First-principles data

According to DFT (r2SCAN), Na3PrN (P4/nmm) (remark: 4f moments left out) has a magnetic moment per atom of 0.00 μB/atom. At the r2SCAN+rVV10 level, monoclinic Ta2SiTe4 (P2_1/c) shows a magnetic moment per atom of 0.00 μB/atom. At the r2SCAN+rVV10 level, rhombohedral PbSeO3 (R3m) shows a magnetic moment per atom of 0.00 μB/atom. At the r2SCAN+rVV10 level, monoclinic TlNbO2F2 (Pc) shows a magnetic moment per atom of 0.00 μB/atom. At the r2SCAN+rVV10 level, tetragonal Lu2PSe (P4/mmm) shows a magnetic moment per atom of 0.00 μB/atom. At the r2SCAN+rVV10 level, monoclinic CAsOF7 (Cm) shows a magnetic moment per atom of 0.00 μB/atom. According to r2SCAN+U, LuCuO2 (P63/mmc) has a magnetic moment per atom of 0.00 μB/atom. According to DFT (r2SCAN), orthorhombic InS (Pnnm) has a magnetic moment per atom of 0.00 μB/atom. At the DFT (r2SCAN) level, monoclinic Ca2Ga2TeO8 (C2/m) shows a magnetic moment per atom of 0.00 μB/atom. At the r2SCAN+rVV10 level, YTc2Si2 (I4/mmm) (remark: the magnetic order is undecided) shows a magnetic moment per atom of 0.09 μB/atom. According to DFT (r2SCAN), orthorhombic KNa5(O2)3 (Amm2) has a magnetic moment per atom of 0.00 μB/atom. At the DFT (r2SCAN) level, monoclinic AgGaSi2As2P2 (C2) shows a magnetic moment per atom of 0.00 μB/atom. At the r2SCAN+rVV10 level, trigonal Rb2Pd3PtSe6 (P-3m1) shows a magnetic moment per atom of 0.00 μB/atom. At the DFT (r2SCAN) level, orthorhombic AgCu2PSe4 (Pmn2_1) shows a magnetic moment per atom of 0.00 μB/atom. At the hybrid DFT (HSE06) level, tetragonal Au3PS4 (I-42m) shows a magnetic moment per atom of 0.00 μB/atom. At the r2SCAN+rVV10 level, monoclinic ordered GaSe0.5S0.5 (P2/m) shows a magnetic moment per atom of 0.00 μB/atom. At the DFT (r2SCAN) level, hexagonal MgNi3Ge2 (P6/mmm) shows a magnetic moment per atom of 0.00 μB/atom. According to r2SCAN+rVV10, LuHf7NiRh4Ir3Bi8 (R3m) has a magnetic moment per atom of 0.00 μB/atom. At the hybrid DFT (HSE06) level, rhombohedral Cu4TiSe4 (R3m) shows a magnetic moment per atom of 0.00 μB/atom. According to r2SCAN+rVV10, monoclinic RbCu3Se2 (C2/m) has a magnetic moment per atom of 0.00 μB/atom. According to DFT (r2SCAN), orthorhombic SrO3 (Aea2) has a magnetic moment per atom of 0.00 μB/atom. At the r2SCAN+U level, tetragonal Li2FeF4 (I4/mmm) shows a magnetic moment per atom of 0.00 μB/atom. At the r2SCAN+rVV10 level, cubic Rb2ErGaF6 (Fm-3m) (remark: 4f moments left out) shows a magnetic moment per atom of 0.00 μB/atom. According to DFT (r2SCAN), MgWMoN4 (P2/m) has a magnetic moment per atom of 0.00 μB/atom.